DFT results

## ZnMn4S5 (space group I-4m2)
DFT-r2SCAN results
formation energy: -1.1 eV per atom

## Ga2Ge3N4 (space group P1)
DFT-r2SCAN results
mean atomic volume: 14 Å^3/atom

## V5Ru2Pt3 (space group P4/mmm)
DFT-r2SCAN results
mean atomic volume: 15 Å^3/atom

## orthorhombic Sn2VO6 (space group Pmn21)
r2SCAN+U+rVV10 results
remark: the magnetic order is undecided
total magnetic moment per atom: 0.1 μB/atom

## hexagonal Ni2Ge (space group P63/mmc)
DFT-r2SCAN results
total magnetic moment per atom: 0.0 μB/atom

## NiMo6S8 (space group P-1)
DFT-r2SCAN results
total magnetic moment per atom: 0.0 μB/atom

## tetragonal AgInAsO5 (space group I4/mmm)
r2SCAN+rVV10 results
remark: the magnetic order is undecided
maximum magnetic moment on an individual atom: 0.17 μB
μ_0M_s: 0.12 T
magnitude of the spin polarisation P at the Fermi energy: 81 %
FM stabilisation energy against the most favourable competing order: 1 meV per magnetic atom

## monoclinic Cs2CeF6 (space group C2/c)
r2SCAN+rVV10 results
formation energy: -3.7 eV per atom